[B3PW91] In2AsP (P3m1), +1% biaxial strain in the (0001) plane: computed electronic band gap = 0.95 eV